Simulation summary

1. a-HfO2 with an OH site density of 6.7 sites/nm², reaction O-H* + Hf(NMe2)4 → O-Hf(NMe2)3* + HNMe2 (Hf(NMe2)4 = tetrakis(dimethylamido)hafnium) at a full inhibitor layer of isopropanol (bound by iPrOH + OH* → C3H7O* + H2O; 5.0 per nm²), less one molecule per cell,, 1.19 nm² cell, gas at 10 Pa: transition-state theory on HSE06-D3(BJ)//r²SCAN+rVV10 (remark: not checked against measurements; one patch of a glass that a learned potential made; with estimated vibrations) Arrhenius activation energy for reaction from the adsorbed state (250 °C) 2.62 eV, log10(k/s⁻¹) from the adsorbed state at 250 °C -15.3, log10 of the reverse rate constant in s⁻¹ at 250 °C 9.5, log10 of the reaction probability at 250 °C -28.3